Computed values

HSE06 gives a complex of Zr-site Nb and a missing Zr atom in monoclinic zirconium(IV) oxide (space group P2$_{1}$/c) (remark: v_Zr can rearrange into a lower defect) an E$_{b}$ (Nb$_\text{Zr}^{+}$ + v$_\text{Zr}^{4-}$ -> (Nb$_\text{Zr}$-v$_\text{Zr}$)$^{3-}$, energy released on pairing) of 1.19 eV and an E$_{b}$ (Nb$_\text{Zr}^{0}$ + v$_\text{Zr}^{4-}$ -> (Nb$_\text{Zr}$-v$_\text{Zr}$)$^{4-}$, energy released on pairing) of 0.33 eV.
r2SCAN gives Au$_{3}$Nd$_{10}$As$_{8}$O$_{10}$ (101) (space group I4/m) (Nd-terminated, with O, As, O, Nd and Nd beneath) a work function of 3.2 eV.